[DFT-r2SCAN] CaCo2SiAs (I4mm): net magnetic moment μ = 0.00 μ_B/atom
[DFT-r2SCAN] BaLa2O4 (Cmcm): G-modulus = 35.3 GPa, tensile modulus = 94.7 GPa, ν = 0.34, mass per unit volume = 6.18 g/cm3, incompressibility K = 98.2 GPa, A^U = 1.4
[DFT-r2SCAN] MgRh8 (I4/mmm): average Bader charge of Mg = 1.61 e, average Bader charge of Rh = -0.20 e
[DFT-r2SCAN] Ti4P3 (I-43d): lightness (L*) = 75, a* value = 5, yellowness (b*) = 9, chroma C* = 10
[r2SCAN+U+rVV10] vacancy-ordered double perovskite Cs2WCl6 (Fm-3m): K/G = 2.34, v_l = 2.46 km s⁻¹, transverse speed of sound = 1.28 km s⁻¹, average sound velocity = 1.43 km s⁻¹, Debye temperature (Θ_D) = 138 K, glass limit of κ_lat = 0.29 W/m·K
[r2SCAN+U shifted to the HSE06 gap] NiTi4O4(PO4)4 (P2_1/c): calculated absorption onset energy minus bandgap = 0.14 eV, direct absorption onset at α = 10 μm⁻¹ = 5.06 eV, α_dir(589 nm) = 0.00 per μm, maximum theoretical PV efficiency for a 0.5-micrometer-thick absorber (direct absorption only) = 9.5 %
[DFT-r2SCAN] Ag2Zn3 (I4/mmm): hyperbolic window width = 0.00 eV, mean imaginary dielectric constant ε₂ due to interband transitions at wavelengths of 800 to 2500 nm = 18
[DFT-r2SCAN] KCu3F9 (Amm2): average Bader charge of K = 0.94 e, average Bader charge of Cu = 1.70 e, average Bader charge of F = -0.67 e
[DFT-r2SCAN] ZrPd2Pt5 (I4/mmm): Im ε_inter at ħω = 3 eV = 16, Im ε_inter at ħω = 5 eV = 7.7
[DFT-r2SCAN] CsCu2H3 (Cmcm): energy above the convex hull = 33 meV/atom, E_coh = 2.68 eV/atom, mass per unit volume = 4.20 g/cm3
[DFT-r2SCAN] Cm3SbO7 (Cmcm): volume = 14.3 Å³/atom
[DFT-r2SCAN] La2AuGa2 (C2/m): real dielectric function ε_1(633 nm) = -0.45, imaginary dielectric function ε_2(633 nm) = 18
[DFT-r2SCAN] LaTa3O9 (C2/m): K/G = 2.38, v_l = 6.78 km s⁻¹, transverse speed of sound = 3.52 km s⁻¹, average sound velocity = 3.94 km s⁻¹, Debye temperature (Θ_D) = 486 K, glass limit of κ_lat = 1.3 W/m·K
[DFT-r2SCAN] Ag3PdF8 (R-3m): unscreened free-electron (Drude) plasma energy = 1.28 eV, smallest principal Drude plasma energy ħω_p = 1.13 eV, lowest plasmon frequency = 0.68 eV, width of the transparent window on the high-energy side of the plasmon = 0.25 eV, solar absorptance of an opaque sample = 80 %, T_lum (film thickness 10 nm) = 71 %
[DFT-r2SCAN] CaPd3 (Pm-3m): unscreened free-electron (Drude) plasma energy = 4.56 eV, lowest plasmon frequency = 8.83 eV, localized surface plasmon resonance quality factor −ε_1/ε_2 at 633 nm = 0.06, solar absorptance of an opaque sample = 46 %, T_lum (film thickness 10 nm) = 29 %, mean imaginary dielectric constant ε₂ due to interband transitions at wavelengths of 800 to 2500 nm = 18
[DFT-r2SCAN] Y3ScSe4 (Cmmm): G-modulus = 37.9 GPa, tensile modulus = 98.9 GPa, ν = 0.31, mass per unit volume = 5.65 g/cm3, incompressibility K = 84.8 GPa, A^U = 3.5
[r2SCAN+U] CuMn2Fe3(PO4)6 (P1): elastic stiffness constant C45 = 8.9 GPa, elastic stiffness constant C46 = 1.6 GPa, elastic stiffness constant C56 = -13.2 GPa
[r2SCAN+rVV10] ReTeSCl4 (I-4): energy above the convex hull = 0.0 meV/atom, E_coh = 3.50 eV/atom, mass per unit volume = 4.24 g/cm3, DFT+SOC formation energy = -0.792 eV/atom
[DFT-r2SCAN] BaSc(BO3)2 (C2/c): absolute value of eQV_zz/h at the scandium nucleus = 12.6 MHz, highest NQR transition frequency for Sc = 2.64 MHz, principal component of the electric field gradient at the boron site = 2.66 ×10²¹ V/m², EFG asymmetry parameter η at the B site = 0.04, absolute value of eQV_zz/h at the boron nucleus = 2.61 MHz, highest NQR transition frequency for B = 1.30 MHz
[DFT-r2SCAN] Sc5Mg4Zr (P4/mmm): density of states at the Fermi level = 0.96 per eV per atom
[DFT-r2SCAN] PbTiO3 (R-3): Bader volume averaged over Pb sites = 29.3 Å3, Bader volume averaged over Ti sites = 6.8 Å3, Bader volume averaged over O sites = 14.6 Å3
[DFT-r2SCAN] LaNb2Os2 (I4/mmm): partial DOS of La 5d states at E_F per eV and La atom = 0.58, partial DOS of La 4f states at E_F per eV and La atom = 0.057, partial DOS of Nb 4d states at E_F per eV and Nb atom = 0.69, partial DOS of Os 5d states at E_F per eV and Os atom = 0.34
[r2SCAN+rVV10] Rb2KAgCl4 (Cmcm): electron effective mass along [100] = 0.42 m₀, electron effective mass along [001] = 0.62 m₀, m_e* along b = 0.63 m₀
[r2SCAN+rVV10] RbLuBeSe3 (Cmcm): E(VB) − E(VB−1) = 0.05 eV